Task: estimate the DFT (r2SCAN) result for MnRh2Bi (Fm-3m).
Answer: volume 16.6 Å3/atom

Q: What does DFT (r2SCAN) give for YPb2 (Cmcm)?
A: The shear modulus is 31 GPa and the Young's modulus E is 79 GPa.

Q: What does DFT-PBE give for BiVO4 (Cc)?
A: The calculated density is 5.41 g/cm³, the ΔE vs. competing phases is 64 meV/atom and the crystal binding energy relative to isolated atoms is 5.32 eV/atom.
As measured, BiVO4 (pucherite, Pbcn) has a density of 6.63 g/cm³ (calculated from unit cell, X-ray).

Task: estimate the r2SCAN+rVV10 result for hexagonal CsMnF3 (P63/mmc).
Answer: calculated E_g^dir 3.94 eV

Task: estimate the DFT (r2SCAN) result for Mn2ReN3 (P63/mmc).
Answer: calculated density 8.87 g/cm³, crystal binding energy relative to isolated atoms 5.12 eV/atom and total density of states (TDOS) at E_F 0.08 per eV per atom

Q: What does r2SCAN+U give for Li2ZnV3O8 (R3) (element: Li)?
A: The calculated energy gap E_g of the framework with all Li atoms removed is 1.06 eV.

Task: estimate the r2SCAN+rVV10 result for TlRh2SbO6 (P63/m).
Answer: B_0 71 GPa

Task: estimate the DFT-PBE result for Tl2ZrS3 (P21/m).
Answer: magnetic moment 0.00 μ_B/atom

Q: What does r2SCAN+rVV10 give for CsTcCl6 (R-3)?
A: The site magnetic moment (max.) is 1.51 Bohr magnetons, the μ_0M is 0.11 T, the magnitude of the spin polarization at the Fermi level is 100 % and the energy change from FM to the most stable non-FM ordering is 33.1 meV per magnetic atom.

Q: What does derived from the RPA on formation and cohesion (on PBEsol's orbitals) give for BeBP2 (I-42d)?
A: The ΔE_f per P atom (RPA) is -0.36 eV.

Q: What does r2SCAN+rVV10 give for RaZrS3 (Pm-3m)?
A: The calculated density is 5.36 g/cm³, the ΔE vs. competing phases is 6 meV/atom and the crystal binding energy relative to isolated atoms is 5.50 eV/atom.

Task: estimate the DFT (r2SCAN) result for Li4Mg3Hg2 (C2/m).
Answer: calculated density 4.98 g/cm³, ΔE vs. competing phases 28 meV/atom, crystal binding energy relative to isolated atoms 1.61 eV/atom and total density of states (TDOS) at E_F 0.30 per eV per atom

Task: estimate the DFT-PBE result for NaSr3TaAs4 (C2).
Answer: volume 30.5 Å3/atom

Task: estimate the hybrid DFT (HSE06) result for CsTl2TaTe4 (I-42m).
Answer: calculated energy band gap 2.37 eV

Q: What does DFT (r2SCAN) give for Nb5MoN3 (Cm)?
A: The shear modulus is 132.2 GPa and the Young's modulus E is 342 GPa.

Task: estimate the HSEsol result for CsK2Zn3As3 (P-6m2).
Answer: formation energy per atom -0.53 eV/atom